Computed values

When the BaCa2Mg(110) surface (#99) (5.8-Å-thick slab) is calculated with r²SCAN (remark: doubtful), the electronic DOS in a window of about ±0.2 eV centered on the Fermi energy is 1.121 states/eV per atom. When the MnCu4In(10-10) surface (#186) (12.7-Å-thick slab) is calculated with HSE12, the net spin moment is 0.74 μ_B/atom. We ran GGA-PBEsol on Sr substituting for Eu in EuNiSi2 (Cmcm) (1 in 8) (remark: not the ground state) and found that its electronic DOS in a window of about ±0.4 eV centered on the Fermi energy is 1.653 states/eV per atom, its spin polarization around the Fermi energy is 74.14 %, its total spin magnetic moment of the cell is 46.87 μB and its max. atomic spin moment m_s is 6.590 μB. We ran PET-OMAD-S (machine-learned potential) on ordered TiRhAs0.25P0.75 (#215) and found that its atomic volume is 15.6 Å³ per atom. When V_Ba[0] in Ba2SrB2O6 (#12) (33-atom supercell, referenced to the pure elements) is calculated with MACE-MPA-0 (machine-learned potential), the defect formation energy is 6.30 eV. When a (010) slab of SrRuSi2 (roughly 8 angstroms thick, using the ordered phase's crystallographic axes) is calculated with r²SCAN, the work function Φ is 3.53 eV. When Ca3HfTi2Ir3Ga3 (#44) is calculated with r²SCAN, the computed bandgap energy is 0.89 eV. When the AgNi2GaF8(100) surface (#65) (10.0-Å-thick slab) is calculated with HSE, the computed bandgap energy is 2.68 eV. When TiMnSe4 (#12) is calculated with vdW-DF, the net spin moment is 0.51 μ_B/atom. We ran r²SCAN on the BaAg2(11-20) surface (#191) (12.0-Å-thick slab) and found that its work function Φ is 2.92 eV. When SrRhZnIn (#160) is calculated with r²SCAN+D3(BJ), the electronic DOS in a window of about ±0.2 eV centered on the Fermi energy is 0.664 states/eV per atom and the avg. Fermi velocity v_F is 3.555 10⁵ m/s. When Te_P[0] in UPTe (#139) (30-atom supercell, referenced to the pure elements) is calculated with r²SCAN (remark: doubtful: it includes the strain energy of another functional's geometry), the defect formation energy is -0.39 eV. When V_As[0] (site 2 of 4) in InAl5P2As4 (#6) (periodic cell with 24 atoms) is calculated with HSE, the computed widest band gap in the vicinity of the Fermi level is 0.862 eV and the computed occupied-unoccupied gap is 0.000 eV. When the Mn3B2(101) surface (#127) (6.4-Å-thick slab) is calculated with AM05, the net spin moment is 0.79 μ_B/atom. We ran GGA-PBEsol on CaPd2PAs (#107) and found that its atomic volume is 17.4 Å³ per atom. We ran MS1 on a two-dimensional structure of HfSHBr (#160) (layer count 2) and found that its computed minimum direct energy gap is 1.133 eV. When Co_Li[0] in LiCo2O4 (#227) (periodic cell with 28 atoms) is calculated with PBEsol+SOC, the electronic DOS in a window of about ±0.4 eV centered on the Fermi energy is 0.754 states/eV per atom, the total spin magnetic moment of the cell is 5.916 μB, the max. atomic spin moment m_s is 2.435 μB and the maximum absolute local orbital moment is 0.131 μB. When Ca2AuO2Cl (#166) is calculated with TM, the atomic volume is 18.9 Å³ per atom. When the Ti3Zn2O(001) surface (#213) (8.4-Å-thick slab) is calculated with r²SCAN, the work function Φ is 3.70 eV. We ran HSE on Fe_Ga[0] (next to 4 Fe, 9 Ga and 1 Sc) in ScFe5Ga7 (#44) (26-atom supercell, referenced to the pure elements) (remark: doubtful: it includes the strain energy of another functional's geometry) and found that its defect formation energy is 0.30 eV. When Ga_In (11-fold site) in Y2In3 (#43) (1/18 substitution) is calculated with N12 (remark: doubtful: it includes the strain energy of another functional's geometry), the substitutional energy is -0.24 eV. We ran HSE on CoCu3Al (I4mm) and found that its computed bandgap energy is 0.00 eV. When the GaAsO4(110) surface (#20) (5.0-Å-thick slab) is calculated with GGA-PBEsol, the E_vac − E_CBM is 4.86 eV. When CdAt2 (Fdd2) is calculated with GGA-PBEsol, the lattice constant a is 9.086 Å, the unit-cell edge length b is 9.102 Å, the lattice parameter c is 12.46 Å, the crystal density is 6.861 g/cc, the average nearest-neighbor distance is 2.879 Å and the average distance d_avg from At to the 2 nearest atoms is 2.880 Å. When Zr2PtGa2 (#127) is calculated with GGA-PBEsol, the atomic volume is 17.4 Å³ per atom. When ordered InP0.4As0.2Sb0.4 (#44) is calculated with PET-OMat-S (machine-learned potential), the compression modulus is 45 GPa. When the Rh2Pt(0001) surface (#164) (19.9-Å-thick slab) is calculated with TM, the electronic DOS in a window of about ±0.2 eV centered on the Fermi energy is 1.673 states/eV per atom. When Cu substituting for Fe in WFePd6 (P4/mmm) (1 in 4) is calculated with TM, the electronic DOS in a window of about ±0.4 eV centered on the Fermi energy is 0.708 states/eV per atom, the spin polarization around the Fermi energy is -30.00 %, the total spin magnetic moment of the cell is 13.05 μB and the max. atomic spin moment m_s is 3.359 μB. When the (100) surface of CoTi2S4 (C2/m) (5.5 Å film) is calculated with GGA-PBEsol, the γ_surf is 2.62 J/m^2. We ran DFT-LDA on the Nb8Rh(110) surface (#139) (13.7-Å-thick slab) (remark: doubtful: it includes the strain energy of another functional's geometry) and found that its γ_surf is 2.85 J/m^2. We ran r²SCAN on V_Ni[0] (site 2 of 5) in Fe3Co2Pt2Ni5 (#25) (periodic cell with 48 atoms) and found that its electronic DOS in a window of about ±0.4 eV centered on the Fermi energy is 0.608 states/eV per atom, its spin polarization around the Fermi energy is -52.58 %, its total spin magnetic moment of the cell is 67.79 μB and its max. atomic spin moment m_s is 3.307 μB. When the MnRuNiAl(110) surface (#216) (6.2-Å-thick slab) is calculated with GGA-PBEsol, the work function Φ is 4.72 eV.